Crystal & Space group & System & Theory & Remark & Result \\
\hline
Hg$_{2}$Cd$_{5}$S$_{6}$Se & Imm2 & - & PET-OMat-S (machine-learned potential) & - & bulk modulus 51 GPa \\
AlGaAs$_{2}$ & P2/m & - & HISS & - & calculated E$_{gap}$ 0.89 eV \\
Al$_{4}$In$_{2}$Se$_{5}$S & Cm & - & rVV10 & - & V/N 26.8 A^3/atom \\
Ni$_{2}$YSi$_{2}$ & I4/mmm & - & LDA & - & electronic DOS in a window of about ±0.2 eV centered on the Fermi energy 0.595 states/eV per atom \\
GaAlTa$_{4}$ & I422 & - & rev-vdW-DF2 & - & electronic DOS in a window of about ±0.2 eV centered on the Fermi energy 0.550 states/eV per atom \\
AlNiWTi & F-43m & - & PET-OMat-S (machine-learned potential) & - & E$_{form}$ -0.05 eV per atom \\
Co3Nb2O8 & P-1 & - & GGA-PBEsol & doubtful: two programs disagree under PBEsol & magnetic moment per atom 0.69 μB per atom \\
Ni$_{6}$NbGe & P-6m2 & - & SevenNet-l3i5 (machine-learned potential) & - & bulk modulus 203 GPa \\
CuRh & Pm-3m & - & r²SCAN & - & electronic DOS in a window of about ±0.2 eV centered on the Fermi energy 0.771 states/eV per atom; ⟨v$_{F}$⟩ 4.394 10⁵ m/s; spin polarization P close to the Fermi level -63.84 %; maximum spin magnetic moment on a single atom 0.992 μB \\
AlZnPdRh & P4mm & - & GGA-PBEsol & - & bulk modulus 187 GPa \\
Re2CoZn & P4mm & - & GGA-PBEsol & - & V/N 13.1 A^3/atom \\
cubic cesium silver bismuth chloride & - & -2.4% biaxial strain in the (001) plane & r²SCAN & - & ε$_{s}$ 11.1 \\
Zn$_{2}$MgBeS$_{4}$ & P-42m & -0.5% biaxial strain in the (100) plane & PET-OMat-S (machine-learned potential) & - & V/N 19.2 A^3/atom \\
NiPtTi$_{2}$Si$_{2}$ & Pmn2$_{1}$ & - & MACE-MPA-0 (machine-learned potential) & without LO-TO splitting & maximum zone-center phonon frequency (no LO-TO splitting) 389 1/cm \\
Sc2ZnIn & P4/mmm & +2.25% shear strain between [100] and [001] & r²SCAN & - & electronic DOS in a window of about ±0.2 eV centered on the Fermi energy 0.673 states/eV per atom; ⟨v$_{F}$⟩ 3.157 10⁵ m/s; E$_{strained}$ − E$_{unstrained}$ 2.377 meV/atom; shear stress component 1.668 GPa \\
K$_{2}$BaSnI$_{6}$ & R3 & +1.6% strain along the [11-20] axis, no transverse cell relaxation & MACE-MPA-0 (machine-learned potential) & - & softest optical mode frequency at q = 0 (negative if unstable) 27.96 1/cm \\
Zr3Mo & Imma & - & r²SCAN+D3(BJ)-ATM+SOC & - & calculated E$_{gap}$ 0.00 eV \\
AlPSe4 & I-4 & - & MN12-SX & - & calculated E$_{gap}$ 2.45 eV \\
Pt$_{2}$YCa & P4/mmm & -1.5% uniaxial strain along [001] & LDA & - & calculated E$_{gap}$ 0.00 eV \\
LaPtNi & Imma & - & HSE06 & - & electronic DOS in a window of about ±0.2 eV centered on the Fermi energy 0.342 states/eV per atom \\
AgPtY$_{2}$ & P4/mmm & - & SCAN & - & E$_{form}$ -0.96 eV per atom \\
CuRu$_{2}$NbHf$_{2}$ & P4mm & - & GGA-PBEsol & - & bulk modulus 199 GPa \\
Al$_{3}$NPAs & P3m1 & - & GGA-PBEsol & without LO-TO splitting & maximum zone-center phonon frequency (no LO-TO splitting) 679 1/cm \\
Ba3SSe2 & P-3m1 & - & LDA & - & reciprocal of the direction-averaged inverse hole effective mass 0.447 m0; Voigt–Reuss–Hill shear modulus 25.63 GPa; polycrystalline Young's modulus (Hill) 64.84 GPa; elastic stiffness coefficient c$_{11}$ 78.25 GPa; elastic stiffness coefficient c$_{12}$ 24.92 GPa \\